First-principles data

Q: What does PET-OMat-S (machine-learned potential) give for Na2FeH4 (I4/mmm) (remark: without LO-TO splitting)?
A: The highest Γ-point phonon frequency is 1544 cm^-1.

Task: estimate the r2SCAN-L result for C₆N₆O₃ (P2₁) (+2.25% biaxial strain in the (001) plane).
Answer: calculated direct gap Eg,dir 2.888 eV

Q: What does optPBE-vdW give for RhNiSi3Ge (P2/m) (remark: doubtful: the average over energy may be far from the value at the Fermi level itself, and can even change the other way)?
A: The density of states within about 0.4 eV of the Fermi energy is 0.274 states/eV per atom.

Q: What does r2SCAN+D3(BJ) give for Re₃W₂S₆Se₄ (Cm) (at 2 GPa)?
A: The lattice constant a is 15.43 Å, the unit-cell edge length b is 3.152 Å, the c-axis length is 11.22 Å, the mass density is 8.747 g cm⁻³, the avg. NN distance rNN is 2.407 Å and the shortest Se–neighbor distance in the first coordination shell is 2.455 Å.

Task: estimate the BLYP result for RuW (Pmma).
Answer: calculated band gap Eg 0.00 eV
In the lab, RuW (phase not stated) shows a band gap of 0 eV (a metal, no gap).

Task: estimate the r2SCAN+rVV10 result for Bi₂Al₂Se₅ (P3̄m1).
Answer: mass density 6.516 g cm⁻³, avg. NN distance rNN 2.665 Å, lattice constant a 3.720 Å, c-axis length 18.43 Å and mean Al-site bond distance (CN = 6) 2.611 Å

Q: What does r²SCAN give for NbPSe (P4/nmm) (remark: without LO-TO splitting)?
A: The highest Γ-point phonon frequency is 389 cm^-1.

Q: What does OFR2 give for IrNi7 (Fm-3m)?
A: The calculated band gap Eg is 0.00 eV.